Calculated properties

crystal  symmetry  case  method  result
MgTiPd  P4/nmm  neutral Ti vacancy, 54-atom cell  r2SCAN+rVV10  electronic density of states near the Fermi level (within about 0.4 eV) 0.602 states/eV per atom
RuRhPtAl<sub>3</sub>  Amm2  neutral rhodium-on-platinum antisite (Rh<sub>Pt</sub>), supercell of 24 atoms  LAK  electronic density of states near the Fermi level (within about 0.4 eV) 0.194 states/eV per atom
Mg3Ag4Al  R-3m  -  r2SCAN+rVV10  electronic density of states near the Fermi level (within about 0.4 eV) 0.249 states/eV per atom
Zr<sub>4</sub>NiC<sub>3</sub>  P6<sub>3</sub>/mmc  -  r2SCAN+rVV10  electronic density of states near the Fermi level (within about 0.4 eV) 0.301 states/eV per atom
monostrontium ruthenate (SrRuO<sub>3</sub>)  I4/mcm  zirconium-for-strontium substitution (Zr<sub>Sr</sub>), site fraction 1/8  GGA-PBEsol  electronic density of states near the Fermi level (within about 0.4 eV) 0.576 states/eV per atom; spin polarisation near the Fermi level -27.12 %; total magnetic moment per cell 11.7 μ_B; largest atomic spin magnetic moment 0.877 μ_B
La<sub>3</sub>Ir<sub>2</sub>  R-3  -  HISS+SOC  electronic density of states near the Fermi level (within about 0.4 eV) 0.608 states/eV per atom
Sc<sub>5</sub>Co  P-1  -  WC  electronic density of states near the Fermi level (within about 0.4 eV) 1.295 states/eV per atom
TaAu5  Amm2  neutral Au vacancy (site 2 of 5), 36-atom cell  SG4  electronic density of states near the Fermi level (within about 0.4 eV) 0.514 states/eV per atom